Calculated properties

When orthorhombic Fe2Mg3O7 in No. 36 is calculated with r2SCAN+U, the field gradient Vzz (Fe) is 3.11 ×10²¹ V/m² and the field gradient's asymmetry (Fe) is 0.67. We ran DFT (r2SCAN) on Li2CaMg2Si2 in R-3m and found that its field gradient Vzz (Si) is 1.50 ×10²¹ V/m² and its field gradient's asymmetry (Si) is 0.00. When tetragonal AlPt2Ti2Sb in No. 122 is calculated with DFT (r2SCAN), the field gradient Vzz (Ti) is -2.27 ×10²¹ V/m², the field gradient's asymmetry (Ti) is 0.94, the quadrupole coupling size (Ti) is 13.6 MHz, the highest NQR line (Ti) is 2.64 MHz, the field gradient Vzz (Al) is -0.191 ×10²¹ V/m² and the field gradient's asymmetry (Al) is 0.00. We ran DFT (r2SCAN) on monoclinic Ga2NiLa2 in No. 12 and found that its field gradient Vzz (Ni) is -6.01 ×10²¹ V/m², its field gradient's asymmetry (Ni) is 0.59, its quadrupole coupling size (Ni) is 23.5 MHz and its highest NQR line (Ni) is 12.4 MHz.